{"formula": "monoclinic HfZrS₆", "sg": "Pm", "xc": "r2SCAN+rVV10", "exfoliation energy normalised by in-plane area [meV/Å^2]": 20.7, "exfoliation energy per atom [meV/atom]": 48, "electrostatic potential step across the monolayer [eV]": 0.09}
{"formula": "AuInSe2", "sg": "P-1", "xc": "r2SCAN+rVV10", "exfoliation energy normalised by in-plane area [meV/Å^2]": 21.7, "exfoliation energy per atom [meV/atom]": 76, "single-layer ionization energy (IE) [eV]": 5.64}
{"formula": "trigonal Bi₂Sn₂Se₅", "sg": "P3̄m1", "xc": "r2SCAN+rVV10", "exfoliation energy normalised by in-plane area [meV/Å^2]": 18.8, "exfoliation energy per atom [meV/atom]": 32, "single-layer ionization energy (IE) [eV]": 5.44}
{"formula": "rhombohedral PbAc₂Br₂", "sg": "R3̄m", "xc": "r2SCAN+rVV10", "exfoliation energy normalised by in-plane area [meV/Å^2]": 11.2, "exfoliation energy per atom [meV/atom]": 44, "exfoliation energy from a more stable stacking [meV/Å^2]": 15.5}
{"formula": "monoclinic RhTeI", "sg": "C2/m", "xc": "r2SCAN+rVV10", "exfoliation energy normalised by in-plane area [meV/Å^2]": 17.7, "exfoliation energy per atom [meV/atom]": 80, "single-layer ionization energy (IE) [eV]": 5.39}
{"formula": "monoclinic Bi₂TeSeI₂", "sg": "Pm", "xc": "r2SCAN+rVV10", "exfoliation energy normalised by in-plane area [meV/Å^2]": 13.7, "exfoliation energy per atom [meV/atom]": 74, "electrostatic potential step across the monolayer [eV]": 0.27}
{"formula": "rhombohedral SiAs", "sg": "R3̄m", "xc": "r2SCAN+rVV10", "exfoliation energy normalised by in-plane area [meV/Å^2]": 17.3, "exfoliation energy per atom [meV/atom]": 51, "single-layer ionization energy (IE) [eV]": 5.88, "1L electron affinity [eV]": 3.72}
{"formula": "orthorhombic VOBr", "sg": "Pmmn", "xc": "r2SCAN+U+rVV10", "exfoliation energy normalised by in-plane area [meV/Å^2]": 15.8, "exfoliation energy per atom [meV/atom]": 34, "single-layer ionization energy (IE) [eV]": 6.29, "1L electron affinity [eV]": 4.83}